First-principles data

NaTaSO2 in P4/mmm, -2% biaxial strain in the (110) plane | PW91 | theoretical smallest direct gap 1.201 eV
Si2GeSn in P-4m2, [110] axis strained uniaxially by +1.6% | DFT-PBE | mean transverse strain -0.417 %
Ta3Nb2C5 in Cm, [001] axis strained uniaxially by +0.5% | SevenNet-l3i5 (machine-learned potential) | volume 12 Å³/atom
Ga3PAs2 in Cm, [001] axis strained uniaxially by -2.4% | PBE+D3(BJ) | hole mass (harmonic mean over directions) 0.155 m_e | energy relative to the unstrained cell 3.885 meV/atom | uniaxial stress, positive in tension -2.265 GPa
TaWMo2S8 in Imm2 | PBE+D3(BJ) | volume 18 Å³/atom
Cu2InGaO4 in P-3m1, [0001] axis strained uniaxially by +1.5% | MACE-MPA-0+D3(BJ) (machine-learned potential) | volume 13 Å³/atom
6H-SiC in P63mc, +3% uniaxial strain along [0001], other dimensions held | r2SCAN+D3(BJ) | theoretical smallest direct gap 3.493 eV; vs measured: unstrained SiC (3C, F-43m): smallest direct gap 6.0 eV (298 K)
VNbN2 in P-6m2, +1% biaxial strain in the (11-20) plane | DFT-PBEsol (remark: doubtful: it includes the strain energy of another functional's geometry) | energy relative to the unstrained cell 9.244 meV/atom